Calculated properties

At the r2SCAN+rVV10 level, La7BiSb2N2 in I4/mmm, #139 (remark: metallic, and in good metals electrons carry most of the heat) shows a bulk over shear modulus of 2.06, a longitudinal sound speed of 3.95 km/s, a transverse sound speed of 2.14 km/s, a mean sound speed of 2.39 km/s, a Debye temperature of 234 K and a minimum lattice thermal conductivity of 0.50 W/(m K). At the DFT-r2SCAN level, La6MgIn5 in Cmmm, #65 (remark: metallic, and in good metals electrons carry most of the heat) shows a bulk over shear modulus of 2.04, a longitudinal sound speed of 3.55 km/s, a transverse sound speed of 1.93 km/s, a mean sound speed of 2.15 km/s, a Debye temperature of 204 K and a minimum lattice thermal conductivity of 0.42 W/(m K). At the r2SCAN+U level, Rb2MnO4 in Pnma, #62 shows a bulk over shear modulus of 1.93, a longitudinal sound speed of 3.59 km/s, a transverse sound speed of 1.99 km/s, a mean sound speed of 2.21 km/s, a Debye temperature of 250 K and a minimum lattice thermal conductivity of 0.60 W/(m K). According to DFT-r2SCAN, ZrCr2 in Cmcm (remark: metallic, and in good metals electrons carry most of the heat) has a bulk over shear modulus of 1.91, a longitudinal sound speed of 4.70 km/s, a transverse sound speed of 2.61 km/s, a mean sound speed of 2.91 km/s, a Debye temperature of 339 K and a minimum lattice thermal conductivity of 0.85 W/(m K). At the DFT-r2SCAN level, ScAu4Zn2Al in R-3m, #166 (remark: metallic, and in good metals electrons carry most of the heat) shows a bulk over shear modulus of 4.35, a longitudinal sound speed of 3.53 km/s, a transverse sound speed of 1.48 km/s, a mean sound speed of 1.68 km/s, a Debye temperature of 195 K and a minimum lattice thermal conductivity of 0.55 W/(m K). At the DFT-r2SCAN level, NaZnF3 in Pnma shows a bulk over shear modulus of 2.26, a longitudinal sound speed of 5.49 km/s, a transverse sound speed of 2.90 km/s, a mean sound speed of 3.24 km/s, a Debye temperature of 426 K and a minimum lattice thermal conductivity of 1.2 W/(m K). According to DFT-r2SCAN, BaSr2Sc2O6 in I4/mmm has a bulk over shear modulus of 2.25, a longitudinal sound speed of 6.01 km/s, a transverse sound speed of 3.17 km/s, a mean sound speed of 3.55 km/s, a Debye temperature of 421 K and a minimum lattice thermal conductivity of 1.1 W/(m K). According to DFT-r2SCAN, FePd5Pt6 in Cmmm, #65 (remark: metallic, and in good metals electrons carry most of the heat) has a bulk over shear modulus of 3.02, a longitudinal sound speed of 4.45 km/s, a transverse sound speed of 2.13 km/s, a mean sound speed of 2.40 km/s, a Debye temperature of 290 K and a minimum lattice thermal conductivity of 0.80 W/(m K).